Within PBEsol ΔSCF on r2SCAN+rVV10 geometries, a C atom (bonded to H and 2 N) of intact adsorbed imidazole on dehydrated a-SiO2 (strained, exposed Si sites, 1.4 free OH nm⁻²) (adsorbed at an areal density of 0.69/nm²) (remark: not checked against measurements; one small patch, and a learned potential made the glass; the surface is metastable, as it has a lower form) is found to have a core-level C 1s binding-energy shift (relative to C bonded to H and 2 N in gaseous imidazole) of 1.73 eV.